Computed values

Crystal & Symmetry & System & Theory & Remark & Result \\
\hline
ordinary As-As bond with 2 additional hydrogen atoms close to the interface between an Al$_{2}$O$_{3}$ overlayer and As-terminated GaAs(001) & - & 1.0 Å into the GaAs from interface 1, the upper As-terminated (001) face of GaAs against Al2O3 & TASK & one site in one model; one charge is only metastable; the passivant doesn't stay bonded at the defect; the defect moves or rebonds away from this site; its depth differs with its charge; the same calculation in HSE06 missed its lab check & energy of the +2/+1 transition level relative to the valence-band edge of GaAs -2.61 eV \\
amorphous ZrO2 on amorphous Al2O3 & - & O atom (bonded to 1 Al at 1.86 Å and 2 Zr at 2.09 to 2.14 Å; 2.3 Å from the defect's centre; 0.1 Å into the amorphous ZrO2 from the interface) at an O vacancy (charge +2; 1.8 Å into the amorphous ZrO2 from the interface) in a stack & PBEsol ΔSCF on HSE06 geometries & atoms' shifts narrowly missed their lab check; one small model of the interface; includes a wider rearrangement of the stack & O 1s core-electron binding energy shift (ΔCEBE), zeroed at the interior average of the amorphous ZrO$_{2}$ film without the defect 0.87 eV; initial-state term of the O 1s XPS chemical shift, measured from the mean peak position within the amorphous ZrO$_{2}$ layer of the model without the defect 0.56 eV; O 1s binding energy shift arising from final-state effects, relative to the average line inside the amorphous ZrO$_{2}$ in the absence of the defect 0.31 eV \\
CoAl (cobalt aluminide) & Pm-3m & free-standing wire, 1.47 nm across and running along [111],, 74 atoms per repeat, as Al37Co37 & r2SCAN on rescaled PBEsol geometries & functionals differ widely on its moments & g(E$_{F}$), electronic density of states per atom at the Fermi level 0.291 states/(eV atom) \\
ordered Hf$_{0.5}$Zr$_{0.5}$O$_{2}$ & Pc & N-on-O substitution, on the O site with 2 Hf + 1 Zr neighbours at a mean 2.11 Å, net spin 1 μB at charge +2 and 0 μB at charge +1, in a metastable form at charge +2 & r2SCAN & such values missed their lab check & free-to-bound emission linewidth at 0 K (electron capture in charge state +2) 0.55 eV \\
amorphous 2:3:1 indium-gallium-zinc oxide & - & O atom (neighbours Ga at 1.94 Å (which has 3 O), Zn at 1.99 Å (4 O), In at 2.12 Å (5 O), In at 2.38 Å (4 O); 2.15 Å from the defect) at an O vacancy holding one H (charge -1; as H on metal; the missing O was bonded to 2 In and 1 Ga; nearest metals In at 1.6 Å, Ga at 2.4 Å, In at 2.4 Å, Ga at 2.8 Å and Zn at 3.1 Å) & r2SCAN ΔSCF & not checked against measurements; a learned potential made the glass; metals trap two of the electrons, and in HSE06 such forms are almost never as stable as charge +1; without the cell's charged background, about 0.2 eV higher per unit of positive charge & E$_{B}$(O 1s) − ⟨E$_{B}$(O 1s, defect-free film)⟩ 0.03 eV \\
single Mg-for-Ti substitution 1.3 Å deep in the Si-terminated C49-TiSi$_{2}$(021) slab & - & axes a < c < b, Mg relaxes off the site & rev-vdW-DF2 & the real surface would probably be partly covered by its own adatoms & height h of Mg above the top atoms of the bare surface -0.46 Å; off-centre displacement of the magnesium atom 0.85 Å; Mg–Si NN distance 2.67 Å; Mg–Ti NN distance 3.18 Å; net Bader charge of Mg 1.49 e; greatest distance moved by a host atom 0.31 Å \\
Al substituting for Si near the SiO$_{2}$/Al$_{0.25}$Ga$_{0.75}$N interfaces on both polar faces & - & 2.4 Å into the amorphous SiO2 from interface 1, the metal face, (0001), of Al0.25Ga0.75N against SiO2, at a site bonded to 4 O & TASK & one site in one model; involves a charge at which the stack's own anions bond to each other; the same calculation in HSE06 missed its lab check & spacing of the (q/q−1) and (q+1/q) charge transition levels, U_eff = ε(q/q−1) − ε(q+1/q), at q = 0 0.62 eV \\
beta-ZrF$_{4}$ (100) & - & ligand transfer F* + Ga(CH3)3 → CH3* + GaF(CH3)2, which hands CH3 to a top Zr atom (originally bonded to 6 F), 1.54 nm² cell & r2SCAN+rVV10 & this method missed its lab check on barriers; a higher saddle may lie on the way; a lower path may exist; a more strongly bound state lies off this path & E$_{a}$,overall (largest rise from any state to a later one, incl. desorption) 2.02 eV \\
bare Al(111) & - & O atom (in C5O5W; bonded to C; one of 5 alike) of the adsorbed product of the step W(CO)6 → W(CO)5* + CO*, coverage 0.91 per nm² & r2SCAN on r2SCAN+rVV10 geometries & the product may have lower forms & Bader atomic charge q(O) in the electronic ground state -1.16 e; Bader atomic charge q(O) in the core-hole final state, hole charge counted -0.74 e; Bader electron gain ΔN of the adsorbate in response to core ionization (overestimates the transferred charge) 0.88; initial-state O 1s CLS range over like atoms (max − min) 0.12 eV \\
dissociation of adsorbed Si$_{3}$H$_{8}$ into SiH$_{3}$SiHSiH$_{3}$* and H* on Si-terminated TaSi$_{2}$(10-12) bearing 3.9 N(CH$_{3}$)$_{2}$ per nm² & - & 1.53 nm² cell & rev-vdW-DF2 & this method missed its lab check on clean surfaces' barriers; the saddle has no imaginary mode on a rigid slab; the layer rearranges into a higher form than its reference, and a lower one may exist; the saddle is mainly another motion than the bond's breaking & transition-state energy relative to the gas-phase reactant 0.34 eV \\
Mg3 cluster on Pt(111) & - & lowest form found, unreacted with the surface & RPBE & the same calculation in r2SCAN+rVV10 missed its lab check & binding energy per atom relative to isolated adatoms (positive = bound) -0.14 eV; E$_{detach}$ (one atom to an isolated adatom) -0.18 eV; ΔE per atom relative to bulk metal -1.19 eV; binding energy per atom relative to free atoms (positive = bound) 2.52 eV \\
protolysis reaction YCl$_{3}$(g) + HN(CH$_{3}$)$_{2}$(g) → Y(N(CH$_{3}$)$_{2}$)Cl$_{2}$(g) + HCl(g) & - & - & r2SCAN-D4//ωB97X-D3(BJ) & the same calculation in ωB97M-V missed its lab check on transition metals' reaction enthalpies & Δ$_{r}$H(298 K) 105.6 kJ/mol \\
C interstitial near the nitrided SiO$_{2}$/4H-SiC interface on the polar faces & - & 5.6 Å into the amorphous SiO2 from interface 1, the Si face, (0001), of 4H-SiC against nitrided SiO2, bonded to 1 O + 1 Si at charge +2, bonded to 1 O + 2 Si at charge -1 & HSE06 & one site in one model; one charge is only metastable; includes a wider rearrangement of the stack; this method missed its lab check; includes rebonding & vertical -1-to-0 level measured from the valence band maximum of 4H-SiC 1.01 eV; E(q = 0, geometry of q = -1) − E(q = 0, relaxed geometry) 2.17 eV; mass-weighted structural difference between the equilibrium geometries in charge states 0 and -1 14.4 amu^½ Å \\
intermediate of the gas-phase ligand exchange Hf(N(CH3)2)4 + AlCl3 → Hf(N(CH3)2)3Cl + Al(N(CH3)2)Cl2 & - & singlet, with both the old and the new bonds & ωB97X-D3(BJ) & - & entropy with respect to the infinitely separated reactants (298 K, 1 bar) -203.2 J/(mol K); sum of Hirshfeld atomic charges Σq over the fragment from reactant 1 0.18 e \\
SiH$_{4}$* dissociation to SiH$_{3}$* and H* on the Ni/Si-terminated NiSi(111) surface at a preadsorbed CH$_{2}$CHCH$_{2}$ coverage of 1.7 nm⁻² & - & 1.16 nm² cell & r2SCAN+rVV10//rev-vdW-DF2 & the same calculation in rev-vdW-DF2 missed its lab check on clean surfaces' barriers; it may split as it lands & forward barrier E$_{a}$,fwd, referenced to the adsorbed reactant 0.11 eV \\
the reaction Ni(tmeda)Cl2(g) + HCOOH(g) → Ni(s) + tmeda(g) + CO2(g) + 2 HCl(g) & - & tmeda: tetramethylethylenediamine & CCSD(T) with measured sublimation enthalpies & - & reaction enthalpy ΔH at T = 298 K 1.35 eV \\
loss of one F atom from adsorbed SiF$_{3}$ to the Rh(100) surface, leaving SiF$_{2}$* and F* & - & - & harmonic transition-state theory on rev-vdW-DF2 & this method missed its lab check on barriers & base-10 logarithm of the forward reaction rate constant in s⁻¹ at 200 °C 0.6; base-10 logarithm of the forward reaction rate constant in s⁻¹ at 300 °C 2.7; base-10 logarithm of the forward reaction rate constant in s⁻¹ at 400 °C 4.2; log10 of the reverse rate coefficient in s⁻¹ per surface site at 300 °C, for unit coverages of the reacting species 8.6 \\
B_Ge–H complex near the Ge(001)/GeO$_{2}$ interface & - & 3.6 Å into the Ge from interface 1 & r2SCAN & one site in one model; not checked against measurements & passivation energy relative to H$_{2}$ molecules (negative if exothermic) with the Fermi level at Ge midgap 0.51 eV \\
non-crystalline GeSe & - & reaction Ge-Ge + HCl → Ge-Cl + H-Ge of one molecule with one Ge-Ge bond, at one 2.58 Å bond picked for a low transition state, with the attacked Ge bonded to 3 Se and 1 Ge, and the leaving Ge to 1 Se and 2 Ge at angles of 93° and 97° to the bond, in the product & r2SCAN+rVV10 & a learned potential made the glass; the attacked bond doesn't fully break & Bader charge on the attacked Ge atom 0.89 e; leaving Ge Bader charge 0.63 e; net atomic charge of the molecule's Cl from Bader analysis -0.62 e; Bader charge of the transferred hydrogen -0.26 e \\
interstitial carbon close to the interface of Al$_{2}$O$_{3}$ with the (0001) face of 4H-SiC & - & 5.4 Å into the 4H-SiC from interface 2, the C face, (000-1), of 4H-SiC against Al2O3, bonded to 1 C + 2 Si at charge +2, bonded to 4 Si at charge -2, Fermi level at the VBM of 4H-SiC, against graphite & r2SCAN & one site in one model; not checked against measurements & E^f (q = +1) 4.96 eV; E^f (q = 0) 6.15 eV \\
atomic Ir adsorbed on Al/Ir-terminated IrAl(110) precovered with 3.9 I per nm² & - & 1.02 nm² cell & r2SCAN+rVV10//rev-vdW-DF2 & the same calculation in rev-vdW-DF2 missed its lab check on clean surfaces & formation energy relative to Ir(s) 1.51 eV; ΔE$_{ads}$ relative to the clean surface (positive = weaker adsorption) -0.31 eV \\
PtSSe/SnS$_{2}$ van der Waals bilayer sliding from AbC AcB to AbC BaC stacking, upper PtSSe layer with Se facing SnS$_{2}$, S facing vacuum and Pt in between & - & sites lettered from the bottom, anions in capitals, strained to a common lattice & LDA & not checked against measurements & peak interlayer shear stress (AbC AcB start) 502 MPa \\
F atom transfer from adsorbed Al(CH$_{3}$)F$_{2}$ to the Al-terminated Ni$_{2}$Al$_{3}$(10-11) surface, leaving Al(CH$_{3}$)F* & - & - & rev-vdW-DF2 & - & transition-state Al–F bond length for the bond being broken 3.39 Å; abs(ν$_{imag}$) at the TS, rigid slab 45 1/cm; net Bader charge of the adsorbate at the transition state -1.56 e; ZPE difference between transition state and initial state -0.02 eV \\
OH/H-terminated Si$_{0.5}$Ge$_{0.5}$(100) (OH on Si and H on Ge in each dimer, alternating sides of the row) & - & etch step (*Ge)2(*GeH)Si(OH) + HF(g) + H2O(g) → (*Ge)(*GeH)SiF(OH) + *GeH + H2O(g) (HF breaking the Si-Ge back bond, with H2O as the proton's relay), at the Si that starts bonded to O at 1.66, Ge at 2.39, Ge at 2.39 and Ge at 2.46 Å, whose 2.39 Å bond breaks, 1.22 nm² cell & rev-vdW-DF2//r2SCAN+rVV10 & not checked against measurements; one random arrangement of the alloy & coadsorption energy E$_{coads}$ of both reactant molecules (negative = bound) -1.21 eV; net energy change from isolated reactants to isolated products -0.56 eV; E(separated products) − E(separated reactants) at the best site found -0.76 eV; adsorbed product complex energy with respect to the isolated reactants -1.11 eV \\